DFT results

## alpha-quartz SiO2 [P3221], interstitial C, charge +2, atom: C with 2 O at 1.26 to 1.28 Å and 1 Si at 1.88 Å, part of the defect
r²SCAN results
remark: metastable, as the same atoms form a lower defect
ground-state q_Bader(C): 1.11 e

## a-InGaZnO (In:Ga:Zn = 5:1:6), O atom (bonded to 2 In and 2 Zn; 3.67 Å from the defect) at interstitial H (charge -1; as a hydroxyl; nearest metals Zn at 2.1 Å, In at 2.4 Å, Zn at 2.5 Å, Zn at 2.6 Å and Zn at 2.9 Å)
r²SCAN results
remark: such values missed their lab check; a learned potential made the glass; the structure isn't a minimum in HSE06; it may ionize in a larger cell; metals trap two of the electrons, and in HSE06 such forms are almost never as stable as charge +1; includes a lasting rearrangement of the glass
¹⁷O quadrupole coupling C_Q (eQV_zz/h): 2.28 MHz
EFG tensor asymmetry: 0.62